VWO4 (space group I41md); r2SCAN+rVV10; total magnetic moment per atom 0.50 μ_B/atom
Cu3VTeS3 (space group R3m); r2SCAN; total magnetic moment per atom 0.00 μ_B/atom
Mg2Ga (space group P-62m); PBE; total magnetic moment per atom 0.00 μ_B/atom
K2MgH4 (space group I4/mmm); HSE06; total magnetic moment per atom 0.00 μ_B/atom
Zn2MoO4 (space group Imm2); r2SCAN+D4; total magnetic moment per atom 0.00 μ_B/atom
CrVAsO6 (space group P312); r2SCAN; total magnetic moment per atom 0.00 μ_B/atom
rhombohedral NaAsF6 (space group R-3); r2SCAN; total magnetic moment per atom 0.00 μ_B/atom
brucite-type Ca(OH)2; PBE; total magnetic moment per atom 0.00 μ_B/atom
EuHf(BO3)2 (space group R-3); r2SCAN (remark: the magnetic order is undecided); total magnetic moment per atom 0.70 μ_B/atom
TcMnAs (space group P4/nmm); r2SCAN; total magnetic moment per atom 0.00 μ_B/atom
ordered FeSe1.5S0.5 (space group Pm); r2SCAN+rVV10; total magnetic moment per atom 0.00 μ_B/atom
NaLa2IrO6 (space group P21/c); PBE; total magnetic moment per atom 0.20 μ_B/atom
K4CuO4 (space group Cm); r2SCAN; total magnetic moment per atom 0.11 μ_B/atom
MnFeBe4 (space group F-43m); r2SCAN; total magnetic moment per atom 0.65 μ_B/atom
Fr2Sr2BiAs (space group Pmma); r2SCAN+rVV10; total magnetic moment per atom 0.00 μ_B/atom
YCdPb (space group P63mc); r2SCAN; total magnetic moment per atom 0.00 μ_B/atom
Ba2SrMoO6 (space group P21/c); r2SCANh; total magnetic moment per atom 0.00 μ_B/atom
Ag2BaZrS4 (space group I-42m); r2SCAN+rVV10; total magnetic moment per atom 0.00 μ_B/atom
Se (space group P-3m1); PBE; total magnetic moment per atom 0.00 μ_B/atom
Rb2HfO3 (space group Cmcm); r2SCAN+rVV10; total magnetic moment per atom 0.00 μ_B/atom
rock salt ThP; r2SCAN; total magnetic moment per atom 0.00 μ_B/atom
Co9NiH2 (space group R-3m); r2SCAN (remark: the magnetic order is undecided); total magnetic moment per atom 1.36 μ_B/atom
Cs2Hg2MnS4 (space group I-4); PBE; total magnetic moment per atom 0.00 μ_B/atom
PbICl (space group P-62m); r2SCAN+rVV10; total magnetic moment per atom 0.00 μ_B/atom